r2SCAN meta-GGA gives Na3CO3Cl (R-3c, rhombohedral) a mean electron effective mass of 0.54 electron masses.